First-principles data

r²SCAN run on MgTiPdZn (space group F-43m) finished: average volume per atom = 16 Å³/atom